First-principles data

r2SCAN on HSE06 geometries predicts that the complex formed by a F-on-O substitution and a P-on-Si substitution in sinoite (disilicon dinitride oxide) (charge +1, spin 1/2, about C1 symmetry, nucleus: N with 1 P at 1.64 Å and 2 Si at 1.76 to 1.78 Å, 1.64 Å from the atom with the most spin) (remark: in a test radical the isotropic part was over 25% off the all-electron value) has an isotropic ¹⁴N hyperfine coupling a of 18.4 MHz and an axial ¹⁴N hyperfine coupling b (A∥ = a + 2b) of 7.95 MHz.

r2SCAN + Kubo-Greenwood on PBEsol geometries predicts that randomly placed As atoms on Ru sites in ruthenium [P6$_3$/mmc] (12.0 defects per 100 lattice sites, static lattice, directionally averaged) has a residual resistivity of 82.4 μΩ cm and a residual resistivity per defect concentration of 6.9 μΩ cm per % of sites.

PBEsol gives lithium tantalate [R3c] (LiNbO$_3$-type crystal, [10-11] tensile test, cell otherwise free to relax) (remark: past the first instability in r2SCAN) a true tensile stress (at 10% tensile strain) of 12.2 GPa.

HSE06 gives a Mn-on-Hf substitution in ordered Hf$_{0.5}$Zr$_{0.5}$O$_2$ [P-1] (ordered alloy, chemical potentials referenced to the elemental phases) (remark: a hybrid suits this metal reservoir poorly; not checked against measurements) a formation energy with Fermi level in mid gap of 5.88 eV, a most stable charge with Fermi level in mid gap of -1 e, a formation energy with Fermi level at valence band top (charge +3) of 4.79 eV, a formation energy with Fermi level at valence band top (charge 0) of 6.72 eV, a formation energy with Fermi level at valence band top (charge -1) of 8.60 eV and a formation energy with Fermi level at valence band top (charge -2) of 11.40 eV.

HSE06 + transition-state theory with a kT/h prefactor predicts that an O vacancy near the interface of SiO2 on Si0.5Ge0.5(001) strained to Si (5.7 Å into the amorphous SiO2 from interface 1, total charge +1, reaction: Si-H-Si → Si-Si + H on a nearby anion) (remark: one path at one site in one model; the products have a lower arrangement; not checked against measurements) has a log10 of the zero-point-corrected reverse rate per second (at 125 °C) of -4.4 and a log10 of the zero-point-corrected reverse rate per second (at 400 °C) of 2.9.

LDA gives a bilayer of MoSiGeN4 (N-Ge-N-Mo-N-Si-N from the bottom) on MoSiGeN4 (N-Si-N-Mo-N-Ge-N from the bottom) midway between AbBcBbA BaAcAaB and AbBcBbA CbBaBbC stacking (sites labeled bottom to top, uppercase for anions and lowercase for cations) (remark: not checked against measurements) an energy relative to AbBcBbA BaAcAaB stacking of 30.48 meV per unit cell and an interlayer spacing between the facing atomic planes of 2.987 Å.

r2SCAN+rVV10 predicts that the band of the antisymmetric deformation of CH3 bonded to C (2 modes per cell) at the reacting site after the step O-MoCl4* + BEt3 → O-MoEtCl3* + BEt2Cl (earlier: MoCl5 binds at O-H and loses Cl as HCl) on α-cristobalite SiO2(101) with 4.9 single silanols per nm² (1.6 nm² cell) (remark: such values missed their lab check in r2SCAN+rVV10; the product may have lower forms) has a harmonic wavenumber of the band's lowest mode of 1462 cm-1 and a harmonic wavenumber of the band's highest mode of 1470 cm-1.

rev-vdW-DF2 gives COOH adsorbed on Rh(111) precovered with 1.3 acac per nm² (1.57 nm² cell, acac: acetylacetonate) a net Bader charge on the adsorbate of -0.24 e, a work function change on adsorption of 0.11 eV and a highest harmonic wavenumber of the adsorbate of 3130 cm-1.

LAK on r2SCAN geometries gives a Ga atom (bonded to 4 O at 1.79 to 1.93 Å) in amorphous 4:1:1 indium-gallium-zinc oxide (pristine, quenched model 5) (remark: such values missed their lab check; a learned potential made the glass) a quadrupole coupling C_Q of ⁷¹Ga of 25.7 MHz.

r2SCAN+rVV10 predicts that one strontium atom on an unsupported 1H-MoSe$_2$ monolayer with two neighbouring columns of selenium removed (remark: this method missed its lab check) has a binding energy (at its deepest site, against the free atom, positive if bound) of 4.37 eV, an energy relative to the free atom (at the transition state for passing through) of -3.43 eV, an energy relative to bulk Sr (at its deepest site) of -2.39 eV, an energy relative to bulk Sr (at the transition state for passing through) of -1.45 eV, an energy relative to an adatom on the pristine sheet (at its deepest site) of -2.91 eV and an energy relative to an adatom on the pristine sheet (at the transition state for passing through) of -1.97 eV.

HSE06 gives Zn on Y's site in cubic Y2O3 [Ia-3] (charge 0, spin 1/2, on the Y site with 6 O at a mean 2.28 Å, about C1 symmetry, nucleus: Zn with 4 O at 2.00 to 2.21 Å, part of the defect, 2.86 Å from the atom with the most spin) (remark: a lower, rearranged state exists; the sign means little, as η is near 1) a quadrupole coupling eQVzz/h of ⁶⁷Zn of 7.63 MHz and a field-gradient asymmetry η of 0.99.

harmonic transition-state theory on optB88-vdW//rev-vdW-DF2 predicts that the dissociation of adsorbed H$_2$O$_2$ into adsorbed OOH and H on O-precovered Mo(110) (10.7 O atoms per nm²) (cell cross-section 1.12 nm^2) (remark: the same calculation in rev-vdW-DF2 missed its lab check on clean surfaces' barriers; the layer has a lower arrangement that the search missed; any barrier to entering the layer is left out; only an estimate, as no saddle converged) has a log10 of the reaction probability per collision from the gas (300 °C, if the layer doesn't block it) of -3.0.